Simulation summary

With r2SCAN, we obtain for Y2PdAl [Fm-3m, #225] a density of states at the Fermi energy of 0.72 per eV per atom.

With r2SCAN, we obtain for TaMoB3 [Cmcm, #63] a density of states at the Fermi energy of 0.28 per eV per atom.

Calculations on MgZnAl3 [P2_1/m, #11] with r2SCAN yield a density of states at the Fermi energy of 0.35 per eV per atom.

With r2SCAN, we obtain for TiCuGeAs [P4/nmm, #129] a density of states at the Fermi energy of 0.21 per eV per atom.

With r2SCAN, we obtain for CaYPd2Al4 [Amm2, #38] a density of states at the Fermi energy of 0.46 per eV per atom.

With r2SCAN, we obtain for Ni5Sn7 [I4mm, #107] a density of states at the Fermi energy of 0.35 per eV per atom.

With r²SCAN+U, we obtain for Sr5Ca3MnFe7O24 [Cm, #8] a density of states at the Fermi energy of 0.097 per eV per atom.

With r2SCAN, we obtain for Ni3Pt [Imm2, #44] a density of states at the Fermi energy of 1.00 per eV per atom.